| Formula | Space group | System | Theory | Result |
|---|---|---|---|---|
| Zr8N5 | P-4m2, #115 | - | AM05 | DOS near E_F (about ±0.4 eV) 0.489 states/eV per atom |
| TaNb3S8 | P2/m | - | GFN1-xTB (tight binding) | DOS near E_F (about ±0.4 eV) 0.888 states/eV per atom |
| In3Cu5O4 | C2/m, #12 | - | DFT (PBE) | DOS near E_F (about ±0.4 eV) 0.242 states/eV per atom |
| Ge2SbGaTe5 | P3m1, #156 | ordered, space group P3m1, 30% unlike pairs | DFT-LDA | DOS near E_F (about ±0.4 eV) 0.340 states/eV per atom; energy difference ΔE with respect to the P3m1 arrangement having 20% dissimilar-atom pairs 2.048 meV atom⁻¹ |